When NaSnAs (space group P63mc) is calculated with derived from G0W0@r2SCAN (with r2SCAN's spin-orbit coupling added), the calculated G0W0+SOC band-gap mismatch relative to a target of 1.7 eV is 0.51 eV. When ZnBaSbH (space group No. 156) is calculated with derived from G0W0@r2SCAN (with r2SCAN's spin-orbit coupling added), the calculated G0W0+SOC band-gap mismatch relative to a target of 1.7 eV is 0.03 eV. We ran derived from G0W0@r2SCAN (with r2SCAN's spin-orbit coupling added) on CdSnAsP (space group I212121) and found that its calculated G0W0+SOC band-gap mismatch relative to a target of 1.7 eV is 1.07 eV.